First-principles data

crystal; symmetry; method; remark; magnetization M [μB per atom]
Ga₂FeO₄; #141; r2SCAN+U+rVV10; -; 0.00
Ba2Pt4Si; I-4m2; r2SCAN; -; 0.00
Mg2TaN3; Cmc21; HSE06; -; 0.00
In₂CaS₄; #164; HSE06; -; 0.00
K2CrO4; P-3m1; r2SCAN; -; 0.00
HgCuSBr; #51; r2SCAN+rVV10; -; 0.00
Na₃GeO₃; #148; r2SCAN; -; 0.00
Ni₃Co₂Ca; #191; r2SCAN; -; 0.93
CuLa₂AgSe₄; #4; r2SCAN; -; 0.00
CaLi; #221; r2SCAN; -; 0.00
Mn₃NiAc₄O₁₂; #83; r2SCAN+U; -; 0.65
ZnFeMn₂C; #123; r2SCAN; -; 0.00
Ni₃W₆Si₄; #12; r2SCAN; -; 0.00
AlLiK₂F₆; #186; PBE; -; 0.00
NbKrIBr₄; #2; r2SCAN+rVV10; -; 0.00
V₃K₂O₈; #1; r2SCAN; the magnetic order is undecided; 0.08